Calculated properties

Q: What does r²SCAN give for a neutral arsenic vacancy (site 1 of 2) in RbKPb2As2 (P3m1, No. 156) (24-atom cell, from the pure elements)?
A: The defect formation energy is 1.65 eV.

Q: What does GGA-PBEsol give for MgZn3Se2S2 (Cmm2, No. 35)?
A: The shear modulus (Hill average) is 26.18 GPa, the Young's modulus (Hill average) is 69.39 GPa, the Poisson's ratio (Hill average) is 0.325, the longitudinal speed of sound in a polycrystal is 4.878 km/s, the transverse speed of sound in a polycrystal is 2.482 km/s and the elastic Debye temperature is 297.3 K.